DFT results

TaNb2Be2 in P4/mbm was studied in r2SCAN, where its incompressibility equals 177 GPa.